[DFT (PBEsol)] TaSiC2 (space group P3m1), Sc substituting for Ta (site 1 of 4), 1 in 12: substitution energy = -0.68 eV
[DFT (r2SCAN)] monoclinic AlAs3Ga5P3 (space group Pm), bismuth-on-arsenic substitution (Bi(As)) (site 2 of 3), 1 of 6 replaced: substitution energy = 1.72 eV
[DFT (PBEsol)] rhombohedral MgO3Zn2 (space group R3), copper-on-zinc substitution (Cu(Zn)) (site 2 of 2), 1 of 8 replaced: substitution energy = 2.70 eV
[rVV10] hexagonal NbS4W (space group P-6m2), antimony-on-niobium substitution (Sb(Nb)), 1 of 4 replaced: substitution energy = 4.69 eV
[DFT (PBEsol)] Na2CuP (space group Cmcm), C substituting for P, 1 in 8: substitution energy = 4.33 eV
[r²SCAN+D3(BJ)] monoclinic ordered Ge1.5Si1.5N4 (space group C2), aluminum-on-silicon substitution (Al(Si)) (site 2 of 2), 1 of 6 replaced (remark: doubtful: it includes the strain energy of another functional's geometry): substitution energy = 0.92 eV
[DFT (PBE)] α′-Ga2S3 (space group Cc), chlorine-on-sulfur substitution (Cl(S)) (site 3 of 3), 1 of 18 replaced: substitution energy = 0.59 eV
[DFT (PBEsol)] monoclinic Se2Zr (space group P21/c), arsenic-on-selenium substitution (As(Se)) (4-fold site), 1 of 16 replaced: substitution energy = 1.67 eV